Computed values

| Compound | Space group | Functional | Remark | Result |
|---|---|---|---|---|
| ZrMnPt2 | Fm-3m | DFT-r2SCAN | the magnetic order is undecided | largest atom-resolved magnetic moment 4.25 μ_B; saturation magnetisation μ_0M_s 0.00 T; absolute DOS spin polarization at EF 0.0 %; energy of the lowest non-ferromagnetic order relative to the ferromagnetic state -2 meV per magnetic atom |
| LaCo2Sb2 | P4/nmm | DFT-PBE | - | largest atom-resolved magnetic moment 0.86 μ_B; saturation magnetisation μ_0M_s 0.09 T; absolute DOS spin polarization at EF 5 %; energy of the lowest non-ferromagnetic order relative to the ferromagnetic state 0.0 meV per magnetic atom |
| NiTeF6 | R-3 | r2SCAN+U | - | largest atom-resolved magnetic moment 1.75 μ_B; saturation magnetisation μ_0M_s 0.00 T; energy of the lowest non-ferromagnetic order relative to the ferromagnetic state -4 meV per magnetic atom |
| BeMnF4 | I41/amd | r2SCAN+U | - | largest atom-resolved magnetic moment 4.34 μ_B; saturation magnetisation μ_0M_s 0.00 T; energy of the lowest non-ferromagnetic order relative to the ferromagnetic state -3 meV per magnetic atom |
| CuFeCl4 | C2/c | r2SCAN+U | - | largest atom-resolved magnetic moment 3.63 μ_B; saturation magnetisation μ_0M_s 0.45 T; energy of the lowest non-ferromagnetic order relative to the ferromagnetic state 4 meV per magnetic atom |
| Ta3Co2SiC | Fd-3m | DFT-r2SCAN | the magnetic order is undecided | largest atom-resolved magnetic moment 1.10 μ_B; saturation magnetisation μ_0M_s 0.26 T; absolute DOS spin polarization at EF 14 % |
| BaCr2H4O | I4mm | DFT-r2SCAN | - | largest atom-resolved magnetic moment 2.43 μ_B; saturation magnetisation μ_0M_s 0.00 T; energy of the lowest non-ferromagnetic order relative to the ferromagnetic state -351 meV per magnetic atom |
| titanium trichloride (TiCl3) | C2/m | r2SCAN+rVV10 | - | largest atom-resolved magnetic moment 0.61 μ_B; saturation magnetisation μ_0M_s 0.00 T; energy of the lowest non-ferromagnetic order relative to the ferromagnetic state -102 meV per magnetic atom |
| Sr2MnPdSi | Cmcm | DFT-PBE | - | largest atom-resolved magnetic moment 3.08 μ_B; saturation magnetisation μ_0M_s 0.00 T; absolute DOS spin polarization at EF 0.0 %; energy of the lowest non-ferromagnetic order relative to the ferromagnetic state -113 meV per magnetic atom |
| Fe7Co4Si5 | Amm2 | DFT-r2SCAN | - | largest atom-resolved magnetic moment 2.86 μ_B; saturation magnetisation μ_0M_s 1.10 T; absolute DOS spin polarization at EF 76 %; energy of the lowest non-ferromagnetic order relative to the ferromagnetic state 110 meV per magnetic atom |
| Tl2MnF6 | Fm-3m | r2SCAN+U | - | largest atom-resolved magnetic moment 2.49 μ_B; saturation magnetisation μ_0M_s 0.00 T; energy of the lowest non-ferromagnetic order relative to the ferromagnetic state -1 meV per magnetic atom |
| K2MoCl4 | P4/mmm | HSEsol | - | largest atom-resolved magnetic moment 0.74 μ_B; saturation magnetisation μ_0M_s 0.00 T |
| CrAs2O7 | P21 | DFT-r2SCAN | - | largest atom-resolved magnetic moment 1.67 μ_B; saturation magnetisation μ_0M_s 0.17 T; energy of the lowest non-ferromagnetic order relative to the ferromagnetic state 2 meV per magnetic atom |
| RbCuCoF6 | Cc | DFT-r2SCAN | - | largest atom-resolved magnetic moment 2.98 μ_B; saturation magnetisation μ_0M_s 0.00 T; energy of the lowest non-ferromagnetic order relative to the ferromagnetic state -34 meV per magnetic atom |
| CsMnCrTe2 | I-4m2 | r2SCAN+rVV10 | - | largest atom-resolved magnetic moment 4.16 μ_B; saturation magnetisation μ_0M_s 0.00 T; energy of the lowest non-ferromagnetic order relative to the ferromagnetic state -430 meV per magnetic atom |
| YFe4B12 | Immm | DFT-r2SCAN | - | largest atom-resolved magnetic moment 1.90 μ_B; saturation magnetisation μ_0M_s 0.00 T; absolute DOS spin polarization at EF 0.0 %; energy of the lowest non-ferromagnetic order relative to the ferromagnetic state -59 meV per magnetic atom |